Calculations on NbNi [R-3m] with r2SCAN yield a volume of 14.0 Å³/atom. With r2SCAN, we obtain for the (001) surface of Fe5GaAl4 [P4/mmm] a work function of 4.43 eV.